DFT results

[PW91] L12 Fe3Pt (space group Pm-3m) (remark: doubtful: it includes the strain energy of another functional's geometry): heat of formation = -0.07 eV per atom